DFT results

When a surface Mo atom (bonded to H and 10 Mo, and to C of the adsorbate; 0.1 Å above the adsorbate-free surface's top heavy atom) beside reacted AlHMe2 (split into CH3Al (on Mo), H (on Mo) and CH3 (on Mo)) on clean Mo(110) (coverage 0.89 × 10¹⁴ cm⁻²) is calculated with RPBE ΔSCF on r2SCAN+rVV10 geometries (remark: its lab check passed, but had no case like this; other products may be lower), the Fermi-referenced Mo 3d5/2 XPS binding energy calibrated to a single measured peak is 227.79 eV and the ΔEB(Mo 3d5/2) relative to the substrate line is -0.10 eV.
When a Mo atom (in C10H23MoN3; bonded to 3 N, and to O of the surface) of the adsorbed product of the step O-Mo(NtBu)2(NMe2)* + O → O-Mo(NtBu)2(NMeCH2)* + OH (earlier: Mo(NtBu)2(NMe2)2 binds at O-H and loses NMe2 as HNMe2) on α-cristobalite SiO2(101) with 4.9 single silanols per nm² (coverage 0.61 per nm²) is calculated with r2SCAN ΔSCF on r2SCAN+rVV10 geometries (remark: its lab check passed, but had no case like this; its calibration, in a metal, may not carry over; the product may have lower forms; about the mean of a spin-split line; less sure for a transition metal in a compound), the Mo 3d5/2 core-electron binding energy (CEBE) from the adsorbate-free substrate's vacuum level on a scale anchored to one measured line is 235.58 eV.
When a Mo atom (in MoO2; bonded to 2 O, and to 2 O of the surface) of the adsorbed product of the step O-H* + O-MoO2Cl* → (O)2MoO2* + HCl (earlier: MoO2Cl2 binds at O-H and loses Cl as HCl) on a-InGaZnO4 (6.9 OH/nm²) (coverage 0.86 × 10¹⁴ cm⁻²) is calculated with PBEsol ΔSCF on r2SCAN+rVV10 geometries (remark: its lab check passed, but had no case like this; one small patch, and a learned potential made the glass; the surface is metastable, as it has a lower form; its calibration, in a metal, may not carry over; the product may have lower forms; less sure, as electrons probably drifted into a level that the hole pulls down; functionals disagree widely; less sure for a transition metal in a compound), the Mo 3d5/2 core-electron binding energy (CEBE) from the adsorbate-free substrate's vacuum level on a scale anchored to one measured line is 236.42 eV.
We ran PBEsol ΔSCF on r2SCAN+rVV10 geometries on a Mo atom (bonded to O and 4 Cl, and to O of the surface) of intact adsorbed MoOCl4 on hydroxylated m-HfO2(-111) slab with 2.3 singly coordinated and 2.3 bridge-bonded OH groups per nm² of surface (coverage 0.76 × 10¹⁴ cm⁻²) (remark: its lab check passed, but had no case like this; partly dissociated, with a bond stretched by over 18%; its calibration, in a metal, may not carry over; a bond of the surface opens; less sure, as electrons probably drifted into a level that the hole pulls down; functionals disagree widely; less sure for a transition metal in a compound) and found that its Mo 3d5/2 core-electron binding energy (CEBE) from the adsorbate-free substrate's vacuum level on a scale anchored to one measured line is 237.19 eV.
When a Mo atom (bonded to 2 O and 2 Cl, and to As of the surface) of intact adsorbed MoO2Cl2 on bare GaAs(110) (coverage 0.74 per nm²) is calculated with r2SCAN ΔSCF on r2SCAN+rVV10 geometries (remark: its lab check passed, but had no case like this; its calibration, in a metal, may not carry over; less sure, as electrons probably drifted into a level that the hole pulls down; functionals disagree widely; less sure for a transition metal in a compound), the Mo 3d5/2 core-electron binding energy (CEBE) from the adsorbate-free substrate's vacuum level on a scale anchored to one measured line is 236.14 eV.
We ran PBEsol ΔSCF on r2SCAN geometries on a Mo atom (bonded to 2 O at 2.06 to 2.23 Å and 7 Mo at 2.60 to 3.25 Å; 2.9 Å from the defect's centre; in the electrode's outer plane) at a Mo vacancy (0.3 Å outside the electrode's outer plane) in a stack of amorphous Al2O3 between Mo(110) electrodes with 6.2 more O per nm² (remark: atoms' shifts narrowly missed their lab check; one small model of the interface; the stack has a lower, rebuilt form) and found that its XPS binding energy of Mo 3d5/2 with respect to the Fermi level, calibrated to a single experimental line is 228.16 eV, its Mo 3d XPS chemical shift from the mean line of the electrode interior in the defect-free stack is 0.04 eV, its Mo 3d initial-state shift with respect to the average binding energy in the electrode interior of the defect-free stack is 0.15 eV and its final-state (FS) part of the molybdenum 3d photoemission shift from the average line inside the electrode before the defect is introduced is -0.11 eV.
We ran r2SCAN ΔSCF on r2SCAN+rVV10 geometries on a Mo atom (bonded to 2 O and 2 Cl, and to 2 W of the surface) of intact adsorbed MoO2Cl2 on bare W(110) (coverage 0.88 per nm²) (remark: its lab check passed, but had no case like this; partly dissociated, with a bond stretched by over 18%; its calibration, in a metal, may not carry over; at best metastable, as a reacted form is lower; less sure for a transition metal in a compound) and found that its Fermi-referenced Mo 3d5/2 XPS binding energy calibrated to a single measured peak is 228.17 eV.
We ran PBEsol ΔSCF on r2SCAN+rVV10 geometries on a Mo atom (in ClMoO2; bonded to 2 O and Cl, and to S of the surface) of the adsorbed product of the step S-H* + MoO2Cl2 → S-MoO2Cl* + HCl on zinc-blende ZnS(110), with one H2S for each top Zn, a third of them split into SH and H (coverage 0.82 × 10¹⁴ cm⁻²) (remark: its lab check passed, but had no case like this; the surface is metastable, as it has a lower form; its calibration, in a metal, may not carry over; the product may have lower forms; less sure, as electrons probably drifted into a level that the hole pulls down; functionals disagree widely; less sure for a transition metal in a compound) and found that its Mo 3d5/2 core-electron binding energy (CEBE) from the adsorbate-free substrate's vacuum level on a scale anchored to one measured line is 235.89 eV.
When a Mo atom (bonded to 10 Mo at 2.58 to 3.21 Å and 2 Hf at 3.18 to 3.65 Å; 2.0 Å from the defect's centre; in the electrode's outer plane) at an O vacancy (1.9 Å into the monoclinic HfO2(010) from the electrode's outer plane) in a stack of monoclinic HfO2(010) between Mo(110) electrodes with 5.6 more O per nm² is calculated with PBEsol ΔSCF on r2SCAN geometries (remark: atoms' shifts narrowly missed their lab check; one small model of the interface), the XPS binding energy of Mo 3d5/2 with respect to the Fermi level, calibrated to a single experimental line is 227.80 eV, the Mo 3d XPS chemical shift from the mean line of the electrode interior in the defect-free stack is -0.38 eV, the Mo 3d initial-state shift with respect to the average binding energy in the electrode interior of the defect-free stack is -0.29 eV and the final-state (FS) part of the molybdenum 3d photoemission shift from the average line inside the electrode before the defect is introduced is -0.09 eV.
We ran r2SCAN ΔSCF on r2SCAN+rVV10 geometries on a Mo atom (in Cl4Mo; bonded to 4 Cl, and to 2 Ru and Al of the surface) of reacted MoCl5 (split into Cl4Mo (on Al and Ru) and Cl (on Al and Ru)) on clean RuAl(110) (coverage 1.00 × 10¹⁴ cm⁻²) (remark: its lab check passed, but had no case like this; its calibration, in a metal, may not carry over; other products may be lower; about the mean of a spin-split line; less sure for a transition metal in a compound) and found that its Fermi-referenced Mo 3d5/2 XPS binding energy calibrated to a single measured peak is 228.44 eV.
We ran r2SCAN ΔSCF on r2SCAN+rVV10 geometries on a Mo atom (in Cl4Mo; bonded to 4 Cl, and to N of the surface) of the adsorbed product of the step N-H* + MoCl5 → N-MoCl4* + HCl on Si3N4(0001) (β phase, NH2: 6.0 nm⁻², NH: 6.0 nm⁻²) (coverage 0.67 × 10¹⁴ cm⁻²) (remark: its lab check passed, but had no case like this; its calibration, in a metal, may not carry over; the product may have lower forms; about the mean of a spin-split line; functionals disagree widely; less sure for a transition metal in a compound) and found that its Mo 3d5/2 core-electron binding energy (CEBE) from the adsorbate-free substrate's vacuum level on a scale anchored to one measured line is 234.28 eV.
We ran r2SCAN ΔSCF on r2SCAN+rVV10 geometries on a Mo atom (in ClMoO2; bonded to 2 O and Cl, and to 2 O of the surface) of the adsorbed product of the step O-H* + MoO2Cl2 → O-MoO2Cl* + HCl on hydroxylated wz-ZnO(0001) (5.6 μ-OH nm⁻²) (coverage 0.92 × 10¹⁴ cm⁻²) (remark: its lab check passed, but had no case like this; the slab has an unscreened polarization field; the slab's own field lowers the top's lines by roughly 0.2 eV against the substrate's; its calibration, in a metal, may not carry over; the product may have lower forms; less sure, as electrons probably drifted into a level that the hole pulls down; functionals disagree widely; less sure for a transition metal in a compound) and found that its Mo 3d5/2 core-electron binding energy (CEBE) from the adsorbate-free substrate's vacuum level on a scale anchored to one measured line is 235.27 eV.
When a Mo atom (in ClMoO2; bonded to 2 O and Cl, and to 2 Co of the surface) of reacted MoO2Cl2 (split into ClMoO2 (on Co) and Cl (on Co)) on bare Co(0001) (coverage 1.19 per nm²) is calculated with PBEsol ΔSCF on r2SCAN+rVV10 geometries (remark: its lab check passed, but had no case like this; its calibration, in a metal, may not carry over; other products may be lower; less sure for a transition metal in a compound), the Fermi-referenced Mo 3d5/2 XPS binding energy calibrated to a single measured peak is 229.10 eV.